Simulation summary

- tetragonal Fe-Co-Ni compound Fe3Co3Ni (I4mm): SevenNet-l3i5 (machine-learned potential) (remark: doubtful: it relaxed to a cell whose proportions differ from the given one's by over 8%) lowest optical phonon at the zone centre (negative if imaginary) 96.78 cm⁻¹